## C12H36Br2P4Tc (space group I-42m), at 2 GPa
r²SCAN+rVV10 results
DOS within ~0.4 eV of EF: 0.051 states/eV per atom
DOS spin polarization near EF: -99.05 %
largest on-site spin moment: 0.810 μB

## ordered Hf0.5Zr0.5CuGa (space group No. 187), +0.5% uniaxial strain parallel to [0001]
optB88-vdW results
DOS within ~0.4 eV of EF: 0.676 states/eV per atom